Relaxed structures from a DFT study of Pt on Rh's site at the 1/2⟨110⟩ edge dislocation in Rh (Fm-3m)

They can include metastable forms and reference structures, such as a clean host or a free molecule. Learned potentials proposed many of the starting structures, and made any amorphous part.

The defect in the dipole's cell (PtRh743), relaxed in PBEsol with the first 502 atoms held:
744
Lattice="41.6992 0 0 0.0692 26.1953 2.3156 0 0 9.2623" pbc="T T T"
Rh 16.78 1.034 0.742
Rh 14 1.176 0.719
Rh 0.006 1.285 0.7
Rh 11.214 1.309 0.691
Rh 2.791 1.379 0.671
Rh 5.601 1.407 0.656
Rh 8.422 1.389 0.664
Rh 22.491 7.32 0.716
Rh 25.157 7.276 0.715
Rh 27.825 7.275 0.715
Rh 30.493 7.317 0.715
Rh 19.832 7.403 0.717
Rh 33.156 7.396 0.716
Rh 17.188 7.516 0.725
Rh 35.806 7.503 0.72
Rh 38.43 7.634 0.739
Rh 22.314 0.795 0.788
Rh 19.55 0.901 0.766
Rh 14.578 7.658 0.751
Rh 12.017 7.824 0.811
Rh 41.007 7.792 0.788
Rh 1.848 7.905 0.868
Rh 4.384 7.889 0.949
Rh 9.481 7.899 0.9
Rh 6.939 7.875 0.963
Rh 7.033 3.547 1.344
Rh 12.718 3.399 1.441
Rh 1.308 3.503 1.411
Rh 9.903 3.521 1.391
Rh 4.162 3.551 1.354
Rh 23.738 2.932 1.529
Rh 20.998 3.008 1.517
Rh 18.252 3.119 1.499
Rh 15.493 3.253 1.474
Rh 40.213 3.371 1.452
Rh 21.224 9.548 1.485
Rh 23.859 9.484 1.477
Rh 26.498 9.463 1.474
Rh 29.138 9.481 1.477
Rh 31.776 9.541 1.483
Rh 18.597 9.649 1.496
Rh 34.407 9.638 1.492
Rh 15.987 9.783 1.515
Rh 37.022 9.764 1.509
Rh 13.395 9.936 1.548
Rh 39.62 9.91 1.537
Rh 21.361 16.123 1.467
Rh 18.775 16.253 1.508
Rh 16.181 16.405 1.539
Rh 0.509 10.043 1.577
Rh 3.093 10.103 1.615
Rh 5.663 10.103 1.632
Rh 8.229 10.099 1.623
Rh 10.809 10.058 1.59
Rh 13.569 16.535 1.557
Rh 10.941 16.633 1.568
Rh 3.026 16.684 1.574
Rh 5.665 16.708 1.577
Rh 8.304 16.691 1.575
Rh 5.607 5.671 1.94
Rh 2.731 5.662 2.002
Rh 8.459 5.662 1.965
Rh 11.401 5.601 2.108
Rh 16.992 5.339 2.244
Rh 35.967 5.327 2.25
Rh 14.24 5.472 2.208
Rh 38.702 5.452 2.223
Rh 41.498 5.583 2.156
Rh 22.575 11.704 2.241
Rh 25.194 11.664 2.229
Rh 20.159 18.365 2.249
Rh 7.062 25.436 2.25
Rh 22.426 5.138 2.272
Rh 25.132 5.09 2.277
Rh 27.836 5.09 2.277
Rh 30.541 5.136 2.273
Rh 19.714 5.225 2.262
Rh 33.25 5.219 2.264
Rh 19.958 11.789 2.258
Rh 17.351 11.916 2.278
Rh 14.754 12.065 2.305
Rh 12.157 12.201 2.336
Rh 40.862 12.181 2.328
Rh 17.592 18.531 2.305
Rh 14.976 18.669 2.328
Rh 1.667 18.846 2.336
Rh 12.33 18.779 2.334
Rh 4.334 18.893 2.336
Rh 7.002 18.897 2.336
Rh 9.669 18.858 2.336
Rh 18.145 25.012 2.33
Rh 15.367 25.154 2.306
Rh 12.598 25.284 2.283
Rh 1.52 25.368 2.266
Rh 4.286 25.429 2.251
Rh 9.834 25.385 2.261
Rh 1.765 12.274 2.36
Rh 4.365 12.309 2.383
Rh 6.959 12.308 2.386
Rh 9.555 12.281 2.368
Rh 20.931 24.876 2.357
Rh 15.391 1.105 3.046
Rh 12.607 1.247 3.021
Rh 1.398 1.339 3
Rh 4.191 1.401 2.976
Rh 7.014 1.404 2.972
Rh 9.82 1.358 2.991
Rh 23.824 7.293 3.031
Rh 26.491 7.27 3.03
Rh 29.16 7.291 3.031
Rh 21.16 7.357 3.032
Rh 31.826 7.352 3.031
Rh 34.484 7.447 3.033
Rh 18.507 7.456 3.035
Rh 15.878 7.583 3.05
Rh 37.122 7.566 3.042
Rh 21.312 13.932 3.018
Rh 23.912 13.874 2.99
Rh 20.932 0.843 3.093
Rh 18.166 0.966 3.069
Rh 13.291 7.742 3.093
Rh 39.725 7.71 3.074
Rh 0.58 7.864 3.14
Rh 18.713 14.05 3.051
Rh 16.117 14.2 3.079
Rh 13.514 14.338 3.102
Rh 0.423 14.427 3.116
Rh 10.9 14.44 3.12
Rh 3.044 14.491 3.131
Rh 5.663 14.512 3.139
Rh 8.281 14.496 3.134
Rh 16.527 20.783 3.133
Rh 13.798 20.905 3.111
Rh 11.084 21.003 3.098
Rh 2.967 21.057 3.092
Rh 5.671 21.086 3.089
Rh 8.376 21.067 3.091
Rh 3.115 7.908 3.229
Rh 10.748 7.88 3.169
Rh 19.302 20.645 3.183
Rh 5.66 7.875 3.282
Rh 8.213 7.888 3.255
Rh 2.727 3.541 3.696
Rh 5.598 3.55 3.658
Rh 8.47 3.543 3.677
Rh 11.318 3.47 3.736
Rh 25.108 2.911 3.847
Rh 22.369 2.965 3.84
Rh 19.627 3.06 3.824
Rh 16.875 3.184 3.803
Rh 14.108 3.325 3.774
Rh 38.828 3.302 3.783
Rh 41.604 3.441 3.75
Rh 22.541 9.511 3.796
Rh 25.179 9.468 3.791
Rh 27.818 9.467 3.79
Rh 30.457 9.506 3.795
Rh 19.909 9.594 3.805
Rh 33.093 9.586 3.803
Rh 17.29 9.713 3.82
Rh 35.717 9.698 3.815
Rh 38.323 9.835 3.837
Rh 14.689 9.859 3.846
Rh 20.069 16.18 3.804
Rh 17.48 16.331 3.841
Rh 1.567 23.199 3.843
Rh 9.782 23.215 3.841
Rh 4.304 23.256 3.836
Rh 7.043 23.263 3.835
Rh 12.102 10.006 3.884
Rh 40.914 9.983 3.872
Rh 1.802 10.084 3.913
Rh 4.38 10.106 3.942
Rh 6.945 10.101 3.946
Rh 9.517 10.087 3.924
Rh 14.877 16.474 3.865
Rh 12.256 16.589 3.879
Rh 1.706 16.656 3.886
Rh 4.346 16.701 3.892
Rh 6.985 16.704 3.892
Rh 9.623 16.667 3.887
Rh 20.824 22.717 3.941
Rh 18.038 22.864 3.904
Rh 15.274 23.003 3.876
Rh 12.524 23.124 3.856
Rh 9.921 5.642 4.338
Rh 4.181 5.672 4.271
Rh 7.027 5.668 4.258
Rh 1.252 5.631 4.398
Rh 15.623 5.404 4.545
Rh 12.839 5.542 4.488
Rh 40.089 5.519 4.515
Rh 21.428 18.301 4.524
Rh 23.779 5.109 4.591
Rh 26.484 5.084 4.593
Rh 29.188 5.107 4.591
Rh 21.071 5.178 4.583
Rh 31.895 5.173 4.585
Rh 18.355 5.279 4.57
Rh 34.607 5.27 4.573
Rh 37.33 5.388 4.554
Rh 21.266 11.741 4.565
Rh 23.885 11.679 4.55
Rh 18.653 11.848 4.583
Rh 16.052 11.989 4.606
Rh 13.456 12.138 4.636
Rh 39.562 12.115 4.629
Rh 18.882 18.449 4.597
Rh 16.289 18.604 4.635
Rh 13.655 18.728 4.648
Rh 16.755 25.083 4.633
Rh 13.981 25.221 4.61
Rh 11.216 25.34 4.587
Rh 2.901 25.405 4.573
Rh 5.673 25.44 4.565
Rh 8.449 25.417 4.569
Rh 0.464 12.235 4.659
Rh 10.856 12.248 4.668
Rh 3.066 12.298 4.689
Rh 5.662 12.311 4.703
Rh 8.256 12.3 4.695
Rh 11.001 18.823 4.651
Rh 3 18.874 4.652
Rh 5.669 18.9 4.652
Rh 8.336 18.883 4.652
Rh 22.324 24.823 4.688
Rh 19.538 24.941 4.658
Rh 0.006 1.285 5.331
Rh 11.214 1.309 5.322
Rh 2.791 1.379 5.302
Rh 5.601 1.407 5.287
Rh 8.422 1.389 5.295
Rh 22.491 7.32 5.347
Rh 25.157 7.276 5.346
Rh 27.825 7.275 5.346
Rh 30.493 7.317 5.347
Rh 19.832 7.403 5.348
Rh 33.156 7.396 5.347
Rh 22.613 13.896 5.318
Rh 20.012 13.984 5.35
Rh 22.314 0.795 5.419
Rh 19.55 0.901 5.397
Rh 16.78 1.034 5.373
Rh 14 1.176 5.35
Rh 17.188 7.516 5.356
Rh 35.806 7.503 5.351
Rh 38.43 7.634 5.37
Rh 14.578 7.658 5.382
Rh 12.017 7.824 5.443
Rh 41.007 7.792 5.419
Rh 17.415 14.124 5.381
Rh 14.817 14.272 5.407
Rh 12.208 14.394 5.427
Rh 1.733 14.465 5.44
Rh 9.59 14.474 5.443
Rh 15.16 20.847 5.436
Rh 1.614 21.026 5.41
Rh 9.729 21.04 5.409
Rh 12.44 20.958 5.419
Rh 4.32 21.077 5.406
Rh 7.023 21.083 5.405
Rh 1.848 7.905 5.5
Rh 9.481 7.899 5.531
Rh 4.354 14.506 5.452
Rh 6.972 14.509 5.454
Rh 17.906 20.715 5.468
Rh 4.384 7.889 5.58
Rh 6.939 7.875 5.594
Rh 20.728 20.582 5.555
Rh 1.308 3.503 6.042
Rh 7.033 3.547 5.975
Rh 9.903 3.521 6.022
Rh 4.162 3.551 5.985
Rh 20.998 3.008 6.148
Rh 18.252 3.119 6.13
Rh 15.493 3.252 6.105
Rh 12.718 3.399 6.072
Rh 40.213 3.371 6.083
Rh 21.224 9.548 6.116
Rh 23.859 9.484 6.108
Rh 26.498 9.463 6.105
Rh 29.138 9.481 6.108
Rh 31.776 9.541 6.114
Rh 18.597 9.649 6.127
Rh 34.407 9.638 6.123
Rh 15.987 9.783 6.147
Rh 37.022 9.764 6.14
Rh 21.361 16.123 6.098
Rh 18.775 16.253 6.139
Rh 5.673 23.266 6.15
Rh 23.738 2.932 6.16
Rh 13.395 9.936 6.179
Rh 39.62 9.91 6.169
Rh 0.509 10.043 6.208
Rh 3.093 10.103 6.246
Rh 10.809 10.058 6.221
Rh 16.181 16.405 6.17
Rh 13.569 16.535 6.188
Rh 10.941 16.633 6.199
Rh 3.026 16.684 6.205
Rh 5.665 16.708 6.208
Rh 8.304 16.691 6.206
Rh 19.427 22.79 6.237
Rh 16.654 22.935 6.205
Rh 13.897 23.066 6.181
Rh 2.935 23.233 6.154
Rh 8.413 23.245 6.153
Rh 11.152 23.174 6.163
Rh 5.663 10.103 6.263
Rh 8.229 10.099 6.254
Rh 2.731 5.662 6.633
Rh 5.607 5.671 6.571
Rh 8.459 5.662 6.597
Rh 11.401 5.601 6.739
Rh 14.24 5.472 6.839
Rh 41.498 5.583 6.787
Rh 22.426 5.138 6.903
Rh 25.132 5.09 6.908
Rh 27.836 5.09 6.908
Rh 30.541 5.136 6.904
Rh 19.714 5.225 6.893
Rh 33.25 5.219 6.895
Rh 16.992 5.339 6.875
Rh 35.967 5.327 6.881
Rh 38.702 5.452 6.854
Rh 22.575 11.704 6.872
Rh 25.194 11.664 6.86
Rh 19.958 11.789 6.889
Rh 17.351 11.916 6.909
Rh 14.754 12.065 6.936
Rh 20.159 18.365 6.88
Rh 17.592 18.531 6.936
Rh 15.367 25.154 6.937
Rh 12.598 25.284 6.914
Rh 1.52 25.368 6.897
Rh 4.286 25.429 6.883
Rh 7.062 25.436 6.881
Rh 9.834 25.385 6.892
Rh 12.157 12.201 6.967
Rh 40.862 12.181 6.959
Rh 1.765 12.274 6.991
Rh 4.365 12.309 7.014
Rh 6.959 12.308 7.017
Rh 9.555 12.281 6.999
Rh 14.976 18.669 6.959
Rh 1.667 18.846 6.967
Rh 12.33 18.779 6.965
Rh 4.334 18.893 6.967
Rh 7.002 18.897 6.967
Rh 9.669 18.858 6.967
Rh 20.931 24.876 6.988
Rh 18.145 25.012 6.961
Rh 1.398 1.339 7.631
Rh 4.191 1.401 7.607
Rh 7.014 1.404 7.603
Rh 9.82 1.358 7.622
Rh 21.312 13.932 7.649
Rh 23.912 13.874 7.621
Rh 20.932 0.843 7.724
Rh 18.166 0.966 7.7
Rh 15.391 1.105 7.677
Rh 12.607 1.247 7.652
Rh 23.824 7.293 7.662
Rh 26.491 7.27 7.661
Rh 29.16 7.291 7.662
Rh 21.16 7.357 7.663
Rh 31.826 7.352 7.662
Rh 34.484 7.447 7.663
Rh 18.507 7.456 7.666
Rh 15.878 7.583 7.681
Rh 37.122 7.566 7.673
Rh 13.291 7.742 7.723
Rh 39.725 7.71 7.705
Rh 18.713 14.05 7.682
Rh 16.117 14.2 7.711
Rh 13.514 14.338 7.733
Rh 0.423 14.427 7.747
Rh 13.798 20.905 7.742
Rh 11.084 21.003 7.729
Rh 2.967 21.057 7.723
Rh 5.671 21.086 7.721
Rh 8.376 21.067 7.722
Rh 0.58 7.864 7.771
Rh 10.748 7.88 7.8
Rh 10.9 14.44 7.751
Rh 3.044 14.491 7.762
Rh 5.663 14.512 7.77
Rh 8.281 14.496 7.765
Rh 19.302 20.645 7.814
Rh 16.527 20.783 7.764
Rh 3.115 7.909 7.86
Rh 5.66 7.875 7.913
Rh 8.213 7.888 7.885
Rh 2.727 3.541 8.327
Rh 5.598 3.55 8.288
Rh 8.47 3.543 8.308
Rh 16.874 3.183 8.434
Rh 14.108 3.325 8.405
Rh 38.828 3.302 8.414
Rh 41.604 3.441 8.381
Rh 11.318 3.469 8.366
Rh 22.541 9.511 8.427
Rh 25.179 9.468 8.421
Rh 27.818 9.467 8.421
Rh 30.457 9.506 8.426
Rh 19.909 9.594 8.436
Rh 33.093 9.586 8.434
Rh 35.717 9.698 8.446
Rh 20.069 16.18 8.434
Rh 25.108 2.911 8.478
Rh 22.369 2.965 8.471
Rh 19.627 3.06 8.455
Rh 17.29 9.713 8.451
Rh 38.323 9.835 8.468
Rh 14.689 9.859 8.477
Rh 12.102 10.006 8.515
Rh 40.914 9.983 8.503
Rh 1.802 10.084 8.544
Rh 17.48 16.331 8.471
Rh 14.877 16.474 8.496
Rh 12.256 16.589 8.51
Rh 1.706 16.656 8.517
Rh 4.346 16.701 8.523
Rh 6.985 16.704 8.523
Rh 9.623 16.667 8.518
Rh 18.038 22.864 8.535
Rh 15.274 23.003 8.507
Rh 12.524 23.124 8.487
Rh 1.567 23.199 8.474
Rh 9.782 23.215 8.472
Rh 4.304 23.256 8.467
Rh 7.043 23.263 8.466
Rh 4.38 10.106 8.573
Rh 6.945 10.101 8.577
Rh 9.517 10.087 8.555
Rh 20.824 22.717 8.572
Rh 4.181 5.672 8.902
Rh 7.027 5.668 8.889
Rh 1.251 5.631 9.029
Rh 9.921 5.642 8.969
Rh 12.839 5.542 9.119
Rh 40.089 5.519 9.145
Rh 23.779 5.109 9.221
Rh 26.484 5.084 9.224
Rh 29.188 5.107 9.222
Rh 21.071 5.178 9.214
Rh 31.895 5.173 9.216
Rh 18.355 5.279 9.201
Rh 34.607 5.27 9.204
Rh 15.623 5.404 9.176
Rh 37.33 5.388 9.185
Rh 21.266 11.741 9.196
Rh 23.885 11.679 9.181
Rh 18.653 11.848 9.214
Rh 16.052 11.989 9.237
Rh 21.428 18.301 9.155
Rh 18.882 18.449 9.228
Rh 13.981 25.221 9.241
Rh 11.216 25.34 9.218
Rh 2.901 25.405 9.204
Rh 5.673 25.44 9.196
Rh 8.449 25.417 9.2
Rh 13.456 12.138 9.266
Rh 39.562 12.115 9.259
Rh 0.464 12.235 9.29
Rh 10.856 12.248 9.299
Rh 3.066 12.298 9.32
Rh 5.662 12.311 9.334
Rh 8.256 12.3 9.326
Rh 16.289 18.604 9.266
Rh 13.655 18.728 9.279
Rh 11.001 18.823 9.282
Rh 3 18.874 9.282
Rh 5.669 18.9 9.283
Rh 8.336 18.883 9.282
Rh 22.324 24.823 9.319
Rh 19.538 24.941 9.289
Rh 16.755 25.083 9.264
Rh 22.613 13.896 9.949
Rh 20.012 13.984 9.981
Rh 17.415 14.124 10.012
Rh 14.817 14.272 10.038
Rh 1.614 21.026 10.041
Rh 9.729 21.04 10.04
Rh 12.44 20.958 10.05
Rh 4.32 21.078 10.036
Rh 7.023 21.083 10.036
Rh 12.208 14.394 10.057
Rh 1.733 14.465 10.071
Rh 4.354 14.506 10.083
Rh 6.972 14.509 10.085
Rh 9.59 14.474 10.074
Rh 17.906 20.715 10.099
Rh 15.16 20.847 10.066
Rh 20.728 20.582 10.186
Rh 16.654 22.935 10.836
Rh 13.897 23.066 10.812
Rh 2.935 23.233 10.785
Rh 8.413 23.245 10.784
Rh 11.152 23.174 10.794
Rh 5.673 23.266 10.781
Rh 19.427 22.79 10.867
Rh 36.152 1.018 0.745
Rh 38.925 1.153 0.724
Rh 25.082 0.741 0.802
Rh 27.859 0.739 0.802
Rh 30.626 0.792 0.789
Rh 33.387 0.892 0.768
Rh 23.943 16.073 1.43
Rh 29.08 16.066 1.431
Rh 26.476 2.906 1.533
Rh 29.215 2.93 1.53
Rh 31.953 3.003 1.519
Rh 34.695 3.108 1.502
Rh 37.447 3.234 1.481
Rh 31.663 16.11 1.467
Rh 34.252 16.236 1.507
Rh 36.847 16.387 1.539
Rh 39.459 16.517 1.557
Rh 0.389 16.619 1.567
Rh 25.236 18.292 2.092
Rh 27.793 18.287 2.094
Rh 27.812 11.662 2.229
Rh 30.432 11.698 2.24
Rh 22.696 18.272 2.163
Rh 30.332 18.264 2.165
Rh 33.052 11.778 2.256
Rh 35.663 11.9 2.275
Rh 38.264 12.042 2.299
Rh 32.873 18.34 2.262
Rh 35.442 18.516 2.308
Rh 38.059 18.651 2.33
Rh 40.705 18.763 2.335
Rh 34.917 24.999 2.331
Rh 37.693 25.136 2.309
Rh 40.458 25.262 2.287
Rh 23.719 24.789 2.385
Rh 26.53 24.769 2.398
Rh 29.346 24.787 2.386
Rh 32.134 24.869 2.356
Rh 40.314 1.221 3.028
Rh 26.507 13.86 2.978
Rh 29.103 13.869 2.989
Rh 31.705 13.922 3.018
Rh 34.307 14.035 3.049
Rh 26.47 0.733 3.119
Rh 23.696 0.761 3.112
Rh 29.244 0.758 3.112
Rh 32.007 0.836 3.094
Rh 34.768 0.953 3.072
Rh 37.537 1.085 3.05
Rh 36.905 14.181 3.076
Rh 39.508 14.318 3.098
Rh 36.522 20.766 3.135
Rh 39.246 20.886 3.111
Rh 0.26 20.987 3.098
Rh 33.762 20.63 3.19
Rh 22.199 20.537 3.321
Rh 30.831 20.528 3.33
Rh 25.103 20.502 3.42
Rh 27.938 20.499 3.422
Rh 25.228 16.069 3.736
Rh 27.794 16.065 3.736
Rh 27.847 2.911 3.847
Rh 30.584 2.962 3.841
Rh 33.323 3.052 3.827
Rh 36.069 3.169 3.808
Rh 22.654 16.088 3.762
Rh 30.37 16.079 3.762
Rh 32.957 16.168 3.803
Rh 35.547 16.314 3.84
Rh 38.151 16.455 3.865
Rh 40.772 16.572 3.878
Rh 32.23 22.706 3.939
Rh 35.018 22.851 3.906
Rh 37.779 22.985 3.878
Rh 40.526 23.104 3.858
Rh 23.66 22.631 3.999
Rh 26.525 22.625 4.028
Rh 29.386 22.631 4.001
Rh 23.963 18.276 4.437
Rh 26.514 18.295 4.398
Rh 29.064 18.267 4.44
Rh 26.503 11.658 4.542
Rh 29.122 11.675 4.549
Rh 31.6 18.291 4.529
Rh 31.743 11.732 4.564
Rh 34.359 11.835 4.581
Rh 36.964 11.969 4.602
Rh 34.149 18.435 4.601
Rh 36.745 18.587 4.637
Rh 39.38 18.71 4.649
Rh 36.307 25.068 4.635
Rh 39.076 25.2 4.614
Rh 0.14 25.319 4.592
Rh 0.335 18.808 4.651
Rh 25.121 24.772 4.71
Rh 27.941 24.772 4.711
Rh 30.743 24.818 4.687
Rh 33.525 24.93 4.657
Rh 25.211 13.863 5.297
Rh 27.804 13.86 5.296
Rh 30.403 13.889 5.317
Rh 33.007 13.973 5.349
Rh 25.082 0.74 5.433
Rh 27.858 0.738 5.433
Rh 30.626 0.792 5.42
Rh 33.387 0.892 5.398
Rh 36.152 1.018 5.376
Rh 38.925 1.153 5.355
Rh 35.606 14.108 5.379
Rh 38.206 14.252 5.403
Rh 40.814 14.378 5.423
Rh 37.887 20.828 5.435
Rh 40.604 20.94 5.42
Rh 32.326 20.571 5.549
Rh 35.143 20.701 5.466
Rh 23.668 20.51 5.704
Rh 26.521 20.5 5.743
Rh 29.382 20.506 5.699
Rh 26.511 16.068 6.049
Rh 34.695 3.108 6.134
Rh 37.447 3.234 6.112
Rh 23.943 16.073 6.062
Rh 29.08 16.066 6.061
Rh 31.663 16.112 6.098
Rh 34.251 16.239 6.139
Rh 26.477 2.905 6.163
Rh 29.215 2.93 6.161
Rh 31.953 3.003 6.15
Rh 36.847 16.388 6.17
Rh 39.459 16.517 6.188
Rh 0.389 16.619 6.198
Rh 33.628 22.78 6.234
Rh 36.4 22.919 6.205
Rh 39.154 23.047 6.183
Rh 0.198 23.156 6.165
Rh 25.094 22.625 6.336
Rh 27.958 22.623 6.335
Rh 22.233 22.66 6.284
Rh 30.822 22.654 6.279
Rh 25.236 18.291 6.723
Rh 27.792 18.286 6.724
Rh 22.696 18.272 6.794
Rh 30.331 18.261 6.796
Rh 27.812 11.661 6.86
Rh 30.432 11.698 6.871
Rh 33.052 11.777 6.888
Rh 35.663 11.899 6.906
Rh 38.264 12.042 6.93
Rh 32.87 18.354 6.883
Rh 35.441 18.516 6.938
Rh 37.692 25.135 6.94
Rh 40.458 25.262 6.918
Rh 38.059 18.651 6.96
Rh 40.705 18.763 6.966
Rh 23.718 24.789 7.017
Rh 26.532 24.767 7.028
Rh 29.346 24.785 7.016
Rh 32.135 24.867 6.989
Rh 34.918 24.999 6.961
Rh 26.507 13.86 7.609
Rh 29.102 13.868 7.62
Rh 31.705 13.922 7.648
Rh 26.47 0.733 7.75
Rh 23.696 0.761 7.743
Rh 29.243 0.759 7.743
Rh 32.006 0.837 7.725
Rh 34.769 0.953 7.703
Rh 37.538 1.085 7.681
Rh 40.314 1.221 7.659
Rh 34.307 14.035 7.68
Rh 36.905 14.182 7.708
Rh 39.508 14.318 7.729
Rh 39.247 20.886 7.742
Rh 0.26 20.987 7.73
Rh 33.768 20.63 7.798
Rh 36.525 20.766 7.76
Rh 30.834 20.528 7.938
Rh 22.199 20.537 7.953
Rh 27.941 20.499 8.046
Rh 25.103 20.502 8.051
Rh 36.07 3.169 8.439
Rh 22.654 16.088 8.393
Rh 25.228 16.069 8.368
Rh 27.794 16.065 8.367
Rh 30.369 16.077 8.393
Rh 32.957 16.164 8.433
Rh 27.846 2.911 8.479
Rh 30.584 2.962 8.472
Rh 33.323 3.052 8.458
Rh 35.546 16.316 8.472
Rh 38.151 16.455 8.496
Rh 40.772 16.572 8.509
Rh 35.017 22.851 8.535
Rh 37.779 22.985 8.508
Rh 40.526 23.104 8.489
Rh 23.66 22.631 8.63
Rh 29.39 22.628 8.628
Rh 32.229 22.72 8.561
Rh 26.526 22.624 8.657
Rh 26.514 18.297 9.028
Rh 23.963 18.276 9.068
Rh 29.063 18.268 9.069
Rh 26.503 11.658 9.174
Rh 29.122 11.675 9.18
Rh 31.743 11.732 9.195
Rh 34.359 11.835 9.212
Rh 36.964 11.969 9.233
Rh 31.595 18.274 9.153
Rh 34.149 18.434 9.23
Rh 39.076 25.2 9.245
Rh 0.14 25.319 9.223
Rh 36.746 18.586 9.268
Rh 39.38 18.71 9.28
Rh 0.335 18.808 9.282
Rh 25.122 24.771 9.34
Rh 27.942 24.771 9.341
Rh 30.741 24.819 9.319
Rh 33.527 24.932 9.289
Rh 36.307 25.068 9.266
Rh 25.211 13.863 9.928
Rh 27.804 13.861 9.928
Rh 30.403 13.888 9.948
Rh 33.007 13.971 9.98
Rh 35.606 14.107 10.01
Rh 38.206 14.252 10.035
Rh 40.814 14.378 10.054
Rh 35.165 20.698 10.093
Rh 37.887 20.828 10.066
Rh 40.603 20.94 10.051
Pt 32.327 20.573 10.179
Rh 23.67 20.51 10.336
Rh 29.357 20.503 10.336
Rh 26.524 20.501 10.374
Rh 26.511 16.069 10.68
Rh 36.402 22.921 10.838
Rh 39.154 23.047 10.814
Rh 0.198 23.155 10.796
Rh 22.233 22.659 10.915
Rh 30.795 22.667 10.922
Rh 33.64 22.79 10.872
Rh 25.095 22.626 10.967
Rh 27.954 22.627 10.968
